DFT results

Formula & Symmetry & Case & Theory & Ionisation energy [eV] \\
\hline
ordered Ga0.6Al0.4As (11-20) & R3m & thickness t = 8.0 Å & DFT (PBEsol) & 5.13 \\
AlGa2P3 (100) & Cmc21 & thickness t = 5.8 Å & rSCAN & 6.02 \\